First-principles data

AuBGe$_2$O$_6$ (P31m, No. 157)
functional: r²SCAN
enthalpy of formation: -1.4 eV/atom

ordered Sn$_{0.5}$Ge$_{0.25}$Si$_{0.25}$ (P3, No. 143)
functional: r²SCAN
calculated band gap: 0.0 eV

beta-boron trioxide (Cmc2$_1$, No. 36)
functional: r2SCAN0
magnetic moment: 0.0 μ_B/atom

GeTe$_3$W (P2/m, No. 10)
functional: the learned potential PET-MAD, at its own relaxed structure and not DFT's
mean atomic volume of the MLFF-optimized structure: 33.71 Å³/atom
formation energy ΔE$_f$ with structures relaxed and evaluated by a machine-learned interatomic potential: 0.076 eV/atom
ΔE$_{MLIP}$ vs. competing phases (all phases MLIP-relaxed): 178 meV atom⁻¹

CoMoNi$_2$O$_6$ (R3, No. 146)
functional: r2SCAN+U
enthalpy of formation: -1.5 eV/atom

CrTi2Te2 (I4/mmm)
functional: r²SCAN
volume per atom: 22 Å³/atom

As$_2$SeY$_2$Zn (R3m, No. 160)
functional: r2SCAN+rVV10
enthalpy of formation: -1.3 eV/atom

LiMgRhH6 (F-43m)
functional: r²SCAN
elastic shear modulus: 42 GPa
Young's modulus: 102 GPa